The neutral In self-interstitial in InHf4C2As (P-6m2) (32-atom cell) was studied in DFT-PBEsol, where its mean density of states in a window of roughly ±0.4 eV centred on EF equals 0.275 states/eV per atom. PtFe2Ta(1 0 0) (I-4m2) (5.6 Å film) was studied in TASK, where its calculated band gap Eg equals 0.00 eV. Within DFT-HSE06, Cu4ScY5(1 1 0) (P4/mmm) (9.7 Å film) is found to have a calculated band gap Eg of 0.00 eV. PtZrSi2 (Cmcm) was studied in MACE-MPA-0 (machine-learned potential), where its B0 equals 156 GPa. SnGa2Te(1 1 0) (I-42d) (10.9 Å film) was studied in HISS+SOC, where its VBM depth below vacuum equals 4.87 eV. Within DFT-r2SCAN, the neutral Zr vacancy in ZrAgScSe4 (Imma) (28-atom cell, from the pure elements) is found to have an energy of formation of 7.66 eV. Pd4CuAuPt2 (I4/mmm) was studied in DFT (LDA), where its mean density of states in a window of roughly ±0.4 eV centred on EF equals 1.108 states/eV per atom. Within MVS, PdLaMg2(1 1 0) (Cmcm) (11.9 Å film) is found to have a workfunction of 3.65 eV.